Simulation summary

tetragonal Cd₂₉In₂Se₂₄S₈ (P4̄2m, No. 111)
functional: r2SCAN+rVV10
bulk modulus: 47 GPa

cubic SnB₃O₆ (Pa3̄, No. 205)
functional: GGA-PBEsol
bulk modulus: 5 GPa

tetragonal ZrOSe (P4/nmm, No. 129)
functional: r²SCAN
bulk modulus: 149 GPa

trigonal Ag₂Pt₂Ti₂O₉ (P3̄c1, No. 165)
functional: r²SCAN
bulk modulus: 138 GPa

Sc4S4Br (I4/m)
functional: r²SCAN
bulk modulus: 75 GPa

rutile (TiO₂)
functional: GGA-PBEsol
bulk modulus: 228 GPa
measured: bulk modulus 206 GPa (rutile)

orthorhombic ScAg₂Al₅ (Pmma, No. 51)
functional: r²SCAN
bulk modulus: 97 GPa

AlHfSbO6 (P42nm)
functional: r²SCAN
bulk modulus: 221 GPa

triclinic BaSi₇P₁₀ (P1, No. 1)
functional: r2SCAN+rVV10
bulk modulus: 62 GPa

triclinic FeCo₄₇Si₂₃B (P1, No. 1)
functional: r²SCAN
bulk modulus: 230 GPa

tetragonal BaPt₄CdB₂ (I4̄2m, No. 121)
functional: r²SCAN
bulk modulus: 111 GPa

Fe7Co9 (Pm-3m)
functional: r²SCAN
bulk modulus: 201 GPa

cubic NaCu₃Ti₄O₁₂ (Im3̄, No. 204)
functional: r²SCAN
bulk modulus: 225 GPa

tetragonal ordered Cs₀.₅Na₀.₅SrRu₃As₃ (P4mm, No. 99)
functional: r2SCAN+rVV10
bulk modulus: 44 GPa

tetragonal Sc₄Sb₂O (I4/mmm, No. 139)
functional: r²SCAN
bulk modulus: 90 GPa

orthorhombic CaTi₂O₅ (Cmcm, No. 63)
functional: r²SCAN
bulk modulus: 148 GPa